Computed values

r2SCAN+rVV10 run on ReCs2O2Cl4 in I4/mmm, No. 139 finished: energy above hull = 91 meV/atom, cohesive energy = 4.04 eV/atom, density = 4.27 g/cm³, formation energy with spin-orbit coupling = -1.751 eV/atom
r2SCAN+rVV10 run on C8H8O14P2Sn4 in P2_1/c, No. 14 finished: electron mass (at 25° from a) = 17 m_e